DFT results

| Formula | System | Functional | Remark | NQCC C_Q for Ga-71 [MHz] |
|---|---|---|---|---|
| amorphous InGaZnO4 quenched at 3 K/ps | Ga atom (bonded to 4 O at 1.81 to 1.84 Å), defect-free quenched configuration #7 | LAK on r2SCAN geometries | such values missed their lab check; a learned potential made the glass | -5.6 |